Computed values

| formula | space group | functional | result |
|---|---|---|---|
| Sn₂Ni₃Li₅O₁₀ | #2 | r²SCAN+U | calculated minimum direct band gap 0.50 eV; calculated electronic band gap Eg with SOC included 0.38 eV |
| K2PtPu3O12 | P1 | HSE06 | calculated minimum direct band gap 2.12 eV |